| formula | system | method | transition-state interatomic distance of the P–Si bond made in the reaction [Å] | transition-state interatomic distance of the H–Si bond made in the reaction [Å] | d(P–H) at the TS (bond cleaved) [Å] | lower bound on the TS imaginary frequency [cm⁻¹] |
|---|---|---|---|---|---|---|
| clean strained Si(001)-(2×1), ε_∥ = +1.5% | reaction PH3(g) → PH2* + H* (dissociative adsorption) at the two atoms of one dimer (bare Si and bare Si), 2.44 nm² supercell | r2SCAN+rVV10 | 2.28 | 2.05 | 1.57 | 917 |